We ran DFT-HSE06 on a B–S defect pair (B_Si–S_Si) in c-silicon (charge 0, spin 1/2, about C3v symmetry, nucleus: Si with 4 Si at 2.36 Å, 9.33 Å from the atom with the most spin, mean of 3 alike) (remark: probably depends on the cell's size) and found that its net spin within the atom's Voronoi cell is 0.004 electrons and its local s-channel spin population (PAW-sphere projection) is 0.002 electrons.
We ran r2SCAN on HSE06 geometries on Ni on Si's site in 4H-SiC (P63mc) (4H polytype, charge +1, spin 1/2, on the hexagonal site of Si, about Cs symmetry, nucleus: C with 3 Si at 1.89 to 1.91 Å and 1 Ni at 1.92 Å, 1.92 Å from the atom with the most spin, mean of 2 alike) and found that its net spin within the atom's Voronoi cell is 0.040 electrons.
When a Hf vacancy (V_Hf) in monoclinic hafnium oxide (charge +1, spin 1/2, about C1 symmetry, nucleus: O with 3 Hf at 2.04 to 2.10 Å, 2.82 Å from the atom with the most spin) is calculated with r2SCAN on HSE06 geometries (remark: a lower, rearranged state exists; the state is in doubt), the net spin within the atom's Voronoi cell is 0.017 electrons.
We ran DFT-HSE06 on an Al–vacancy defect pair (Al_Si–V_N) in sinoite (disilicon dinitride oxide) (charge +1, spin 1/2, about C1 symmetry, nucleus: Si with 1 O at 1.62 Å and 3 N at 1.71 to 1.75 Å, 2.89 Å from the atom with the most spin) (remark: this charge is never the stable one; not fully relaxed) and found that its net spin within the atom's Voronoi cell is 0.006 electrons, its local s-channel spin population (PAW-sphere projection) is 0.001 electrons, its N_p↑ − N_p↓ in the atom's PAW sphere is 0.003 electrons and its integrated d spin density inside the atomic PAW sphere is 0.001 electrons.
When an O vacancy (V_O) in hexagonal lanthanum oxide (charge -2, spin 1, on the O site with 4 La at a mean 2.39 Å, about C3v symmetry, nucleus: La with 7 O at 2.36 to 2.78 Å, 5.43 Å from the atom with the most spin, mean of 3 alike) is calculated with PBEsol on HSE06 geometries, the net spin within the atom's Voronoi cell is 0.035 electrons.
When a C–Cu defect pair (C_Si–Cu_i) in α-quartz silica (charge +2, spin 1/2, about C1 symmetry, nucleus: O with 1 Si at 1.61 Å and 1 Cu at 1.80 Å, 1.8 Å from the atom with the most spin) is calculated with r2SCAN on HSE06 geometries, the net spin within the atom's Voronoi cell is 0.156 electrons.
When P on Ga's site in zinc-blende GaAs (F-43m) (charge +1, spin 1/2, about C3v symmetry, nucleus: P with 4 As at 2.42 to 2.46 Å, part of the defect, 2.46 Å from the atom with the most spin) is calculated with r2SCAN on HSE06 geometries, the net spin within the atom's Voronoi cell is 0.099 electrons.
We ran r2SCAN on HSE06 geometries on a C–vacancy defect pair (C_O–V_O) in baddeleyite (zirconia) (charge -1, spin 1/2, on the O site with 4 Zr at a mean 2.21 Å and the O site with 3 Zr at a mean 2.09 Å, about C1 symmetry, nucleus: Zr with 5 O at 2.11 to 2.20 Å and 1 C at 2.12 Å, 4.15 Å from the atom with the most spin) and found that its net spin within the atom's Voronoi cell is 0.155 electrons.
When substitutional Hf on the Si site (Hf_Si) in β-silicon nitride (charge -1, spin 1/2, about Cs symmetry, nucleus: Si with 4 N at 1.68 to 1.78 Å, 2.9 Å from the atom with the most spin, mean of 2 alike) is calculated with r2SCAN on HSE06 geometries, the net spin within the atom's Voronoi cell is 0.108 electrons.
We ran DFT-HSE06 on a vacancy–H defect pair (V_Si–H_i) in zinc-blende Si0.5Ge0.5 (an ordered alloy, charge 0, spin 1/2, about Cs symmetry, nucleus: Si with 4 Ge at 2.39 to 2.42 Å, 5.96 Å from the atom with the most spin, mean of 2 alike) and found that its net spin within the atom's Voronoi cell is 0.027 electrons, its local s-channel spin population (PAW-sphere projection) is 0.002 electrons and its N_p↑ − N_p↓ in the atom's PAW sphere is 0.011 electrons.
When substitutional F on the O site (F_O) in C-type yttrium oxide (charge 0, spin 1/2, about C1 symmetry, nucleus: Y with 6 O at 2.24 to 2.37 Å, 3.72 Å from the atom with the most spin) is calculated with PBEsol on HSE06 geometries (remark: this charge is never the stable one), the net spin within the atom's Voronoi cell is 0.114 electrons.
When substitutional P on the Al site (P_Al) in alpha-alumina (charge -1, spin 1/2, about C3 symmetry, nucleus: P with 3 O at 1.88 to 1.90 Å, part of the defect and with the most spin) is calculated with DD-PBE0 on HSE06 geometries, the net spin within the atom's Voronoi cell is 0.686 electrons.
We ran PBEsol on HSE06 geometries on interstitial F in bixbyite In2O3 (Ia-3) (charge 0, spin 1/2, about C1 symmetry, nucleus: F with 2 In at 2.12 to 2.17 Å and 1 O at 2.26 Å, part of the defect, 2.26 Å from the atom with the most spin) and found that its net spin within the atom's Voronoi cell is 0.103 electrons.
When a gallium–phosphorus divacancy (V_Ga–V_P) in 3C-gallium phosphide (charge +1, spin 1/2, about Cs symmetry, nucleus: Ga with 4 P at 2.34 to 2.38 Å, 2.35 Å from the atom with the most spin, mean of 2 alike) is calculated with DD-PBE0 on HSE06 geometries, the net spin within the atom's Voronoi cell is 0.015 electrons.
When an interstitial Ni atom (Ni_i) in wurtzite gallium nitride (charge +1, spin 1/2, about Cs symmetry, nucleus: Ga with 4 N at 1.90 to 2.04 Å and 1 Ni at 2.38 Å, 2.38 Å from the atom with the most spin) is calculated with DD-PBE0 on HSE06 geometries, the net spin within the atom's Voronoi cell is 0.000 electrons.
When substitutional N on the O site (N_O) in zircon-type hafnium silicate (charge +3, spin 1, about C1 symmetry, nucleus: Si with 4 O at 1.58 to 1.77 Å, 2.4 Å from the atom with the most spin) is calculated with DD-PBE0 on HSE06 geometries (remark: this charge is never the stable one; a lower, rearranged state exists), the net spin within the atom's Voronoi cell is 0.018 electrons.